We ran r2SCAN on Pt<sub>5</sub>NiGeSi<sub>2</sub> (C2, No. 5) and found that its a-axis length is 5.532 Å, its cell parameter along the b axis is 5.532 Å and its unit cell dimension c is 9.455 Å.

We ran PBEsol on LaAlTa<sub>2</sub>O<sub>8</sub> (Cm, No. 8) and found that its B<sub>0</sub> is 107 GPa.

When Pb<sub>2</sub>O<sub>3</sub> (Pnma, No. 62) is calculated with SevenNet-l3i5 (machine-learned potential), the formation energy is -0.94 eV/atom. In experiments on Pb2O3 (P21/c), the formation enthalpy is -1.019 eV/atom (298 K).

When a Re dopant on a Fe site in CuAl2-type FeSn<sub>2</sub> (1 of 8 replaced) is calculated with r2SCAN (remark: not the ground state), the DOS near E<sub>F</sub> (about ±0.4 eV) is 0.460 states/eV per atom, the spin polarization ratio near the Fermi energy is -19.53 %, the net μ<sub>spin</sub> per cell is 14.95 μ_B and the maximum atom-resolved spin moment is 2.564 μ_B.